First-principles data

Hf2MoIn [P4/mmm], (110) surface, 9.7 Å film
functional: MGGAC
DOS within ~0.2 eV of EF: 0.924 states/eV per atom

Cu2LuSi2 [I4/mmm], neutral Si-site vacancy (V_Si), supercell size: 25 atoms
functional: r²SCAN+D3(BJ)-ATM
DOS within ~0.4 eV of EF: 0.275 states/eV per atom

Cu4Ni5 (001) [I4/mmm], thickness t = 7.0 Å
functional: PBEsol
work function: 4.90 eV

Hg7Se3Te4 [Cm], Li substituting for Hg (Li_Hg) (site 6 of 7), 1 out of 21
functional: PBEsol
substitution energy E_sub: -1.09 eV

Sn3InAg4Ba2 [P-4m2], neutral Sn-site vacancy (V_Sn) (5-fold site), supercell size: 30 atoms
functional: HSE06
DOS within ~0.4 eV of EF: 0.440 states/eV per atom

MoSi2-type AlAu2, Co substituting for Al (Co_Al), 1 out of 9
functional: HSE06
DOS within ~0.4 eV of EF: 0.218 states/eV per atom
spin polarization near EF: -4.21 %
net μ_spin per cell: 1.944 μ_B
largest single-site spin moment (m_max): 2.008 μ_B

SnPtSe4 [P-3m1], Ga substituting for Sn, 1 in 4
functional: r²SCAN+rVV10
a-axis length: 3.778 Å
lattice parameter c: 11.01 Å
average of the 6 shortest interatomic distances from the doping site: 2.616 Å
volume change per atom: -5.136 %

NiIr4 [C2/m], Cu substituting for Ir (Cu_Ir), 1 out of 24
functional: HSEsol
DOS within ~0.4 eV of EF: 0.824 states/eV per atom

LaYBi [P4/nmm], (100) surface, 9.2 Å film
functional: r²SCAN+SOC
computed electronic band gap: 0.00 eV

In3GaAsSb3 [R3m], Pb substituting for In (next to 3 As and 1 Sb), 1 in 12
functional: vdW-DF3-opt2
substitution energy E_sub: 0.79 eV

YLuO4, (010) surface slab, ~7 Å thick, indexed on the ordered crystal's axes, outermost Lu replaced by Dy
functional: HSE06
ionisation energy: 5.13 eV

Ba8Sb3AsH4 [I4mm]
functional: mBEEF
directionally averaged hole effective mass (harmonic mean): 0.439 m0

In [Im-3m], Na substituting for In, 1 in 32
functional: PBEsol
remark: doubtful
DOS within ~0.4 eV of EF: 0.511 states/eV per atom

CaTi2O4-type Al2MgO4, Pt substituting for Al (Pt_Al), 1 out of 12
functional: PBEsol
net μ_spin per cell: 1 μ_B
largest single-site spin moment (m_max): 0.536 μ_B

Ni2Co5Fe7 [P4/mmm]
functional: WC
DOS within ~0.4 eV of EF: 1.014 states/eV per atom
spin polarization near EF: -70.99 %
largest single-site spin moment (m_max): 2.739 μ_B

MgB2, (10-11) film, about 11 Å thick, with Al for the outermost Mg
functional: MS1
DOS within ~0.2 eV of EF: 0.222 states/eV per atom

PbBrI [Pnma]
functional: PBEsol
computed electronic band gap: 2.38 eV

MgC2 [P42/mnm], Se substituting for Mg (Se_Mg), 1 out of 16
functional: r²SCAN+SOC
substitution energy E_sub: 5.29 eV

FeMnSi2 (100) [P21], thickness t = 4.4 Å
functional: HSE06
net spin moment: 1.40 μB per atom

MoScO2 [R-3m]
functional: PBEsol
remark: without LO-TO splitting
maximum zone-center phonon frequency (no LO-TO splitting): 643 cm^-1

Sr2CaI6, neutral Sr vacancy in a sheet, 45-atom cell
functional: LDA
ionisation energy: 6.49 eV

rhombohedral AlLaO3, Ga substituting for Al (Ga_Al), 1 out of 8
functional: r2SCAN
substitution energy E_sub: 3.37 eV

CuLa3 (100) [Imm2], thickness t = 3.6 Å
functional: r²SCAN+SOC
DOS within ~0.2 eV of EF: 1.306 states/eV per atom

PtMn2Cr [P4/mmm], neutral Cr-on-Pt antisite defect (Cr_Pt), 32-atom supercell, referenced to the pure elements
functional: PBEsol
remark: doubtful
formation enthalpy: 1.78 eV

Pt3Te2 (10-11) [R32], thickness t = 14.1 Å
functional: SCAN+rVV10
remark: doubtful: it includes the strain energy of another functional's geometry
γ_surf: 0.90 J/m²

Bi2InTi5 (100) [I4/mcm], thickness t = 10.6 Å
functional: HSE06
remark: doubtful: it includes the strain energy of another functional's geometry
γ_surf: 1.41 J/m²

Sr6Co2C6P5N [Pm]
functional: PBEsol
mixing energy relative to Sr3CoC3N3 and Sr3CoC3P3 in the P63/m structure: 7.946 meV per atom

Au4ScCa3 [P4/mmm], Zn substituting for Au (Zn_Au) (14-fold site), 1 out of 16
functional: HSE06
substitution energy E_sub: 1.11 eV

Sn6V6La [P6/mmm]
functional: PBEsol
a-axis length: 5.490 Å
lattice parameter c: 9.189 Å
D_calc: 8.008 g/cm^3
⟨dNN⟩: 2.803 Å
closest atom–atom distance: 2.745 Å

ZnAlPS [R3m], B substituting for Zn, 1 in 16
functional: PBEsol
remark: doubtful
substitution energy E_sub: 3.13 eV

IrCo5V5Ti [Cm]
functional: PBEsol
net spin moment: 0.82 μB per atom

Zn4STe2Se [Pm]
functional: GW (G0W0@PBE)
strong-absorption onset (α = 10 μm⁻¹): 3.461 eV
reflectance (589 nm): 23.94 %
real part of the complex refractive index at 589 nm: 2.914
589 nm extinction coefficient: 0.080
real part of the complex refractive index at 193 nm: 2.289
193 nm extinction coefficient: 2.762